crystal & space group & system & observed & functional & remark & result \\
\hline
In$_4$P$_3$Sb & I$\bar{4}$2m, no. 121 & - & - & PET-OMat-S (machine-learned potential) & - & bulk modulus K 51 GPa \\
NO$_2$ (nitrogen dioxide) & P$\bar{1}$, no. 2 & P = 2 GPa & NO2 (solid, Im-3) at ambient pressure: density 1.979 g/cm³ (78 K) & HSE06+D3 & - & a-axis length 3.874 Å; unit-cell edge length b 3.830 Å; lattice parameter c 5.005 Å; calculated density 2.162 g cm⁻³; average nearest-neighbor distance ⟨d$_{NN}$⟩ 1.188 Å; distance from oxygen to the closest atom in its first coordination shell 1.187 Å \\
NbW$_3$ & Immm, no. 71 & P = 8 GPa & - & optB86b-vdW & - & volume 16 Å^3/atom \\
La$_2$TeSeO$_6$F$_2$ & P1, no. 1 & - & - & r²SCAN & - & average high-frequency dielectric constant 2.965; n$_∞$ (orientational average) 1.722 \\
InAl$_3$P$_2$SbAs & Amm2, no. 38 & P = 6 GPa & - & PET-MAD-S 1.6 (machine-learned potential) & - & volume 23 Å^3/atom \\
Na$_2$SrSnI$_6$ & R3, no. 146 & - & - & GGA-PBEsol & - & formation energy -1.3 eV/atom \\
Cd$_4$ZnSe$_5$ & I$\bar{4}$m2, no. 119 & - & - & rev-vdW-DF2 & - & electron effective mass 0.05 m₀ \\
CdGaAlSTe$_2$Se & P1, no. 1 & - & - & GGA-PBEsol & - & harmonic mean of the directional hole effective masses 0.281 m₀; Voigt–Reuss–Hill shear modulus 18.81 GPa; polycrystalline Young's modulus (Hill) 47.78 GPa; highest Γ-point phonon frequency of the simulation cell 399.0 1/cm; alloy formation enthalpy from the P1 parent compounds CdGaAlSSe$_3$ and CdGaAlSTe$_3$ 4.705 meV/atom; Hill-averaged Poisson ratio 0.270 \\
AgAuCuSbTe$_4$ & P222, no. 16 & - & - & HSE & - & lowest zone-center optical phonon frequency (negative if imaginary) -30.52 1/cm \\
MgNb$_2$Rh$_3$ & P4/mmm, no. 123 & - & - & r2SCAN+rVV10 & - & formation energy -0.5 eV/atom \\
Zr$_2$RuZn$_2$ & I4/mmm, no. 139 & - & - & GGA-PBEsol & without LO-TO splitting & top zone-centre optical mode 219 1/cm \\
Cd$_4$HgO$_5$ & I4/m, no. 87 & - & - & LDA & without LO-TO splitting & top zone-centre optical mode 403 1/cm \\